Crystal	Symmetry	Functional	Remark	Formation enthalpy [eV/atom]
monoclinic YIr3	C2/m	optPBE-vdW	doubtful: it includes the strain energy of another functional's geometry	-0.61